At the rVV10 level, the point defect Sb<sub>Ge</sub> in MgGe<sub>2</sub>Br<sub>6</sub> (P-3m1, no. 164) (1 in every 8 substituted) shows an a-axis length of 4.026 Å, a length of lattice vector c of 18.89 Å, a mean dopant-site bond length (CN = 6) of 2.958 Å and a relative change in volume per atom of 1.565 %.

At the vdW-DF-cx level, the neutral point defect Zr<sub>Ti</sub> (5-fold site) in Pb<sub>3</sub>ZrTi<sub>2</sub>O<sub>9</sub> (Pm, no. 6) (30-atom supercell, referenced to the pure elements) shows an E<sub>form</sub> of -0.43 eV.